Simulation summary

In2Al5P2As5 (R3m) was studied in HSE06 hybrid DFT, where its calculated largest gap near EF equals 1.551 eV and its calculated HOMO-LUMO energy gap ΔEHL equals 1.551 eV.
Within revM11, gallium on the indium site (Ga(In)) (site 2 of 2) in rhombohedral In2Al3PAs4 (R3m) (substituted fraction x = 1/8) is found to have a calculated largest gap near EF of 5.892 eV and a calculated HOMO-LUMO energy gap ΔEHL of 5.892 eV.
Within HSE06 hybrid DFT, Ba substituting for Fr in Fr2LiAlF6 (P-3m1) (1 in 6) (remark: doubtful: the moment doesn't fit the electron count, so bands are partly filled on this k-mesh) is found to have a calculated largest gap near EF of 7.724 eV, a calculated HOMO-LUMO energy gap ΔEHL of 0.000 eV, a total spin magnetic moment of the cell of 0.750 Bohr magnetons and a largest local spin magnetic moment μ_spin of 0.048 Bohr magnetons.
Within r2SCAN+rVV10, moissanite-6H (SiC) is found to have a calculated largest gap near EF of 2.355 eV and a calculated HOMO-LUMO energy gap ΔEHL of 2.355 eV. As measured, it has a band gap of 2.86 eV (α (mainly 6H), 298 K).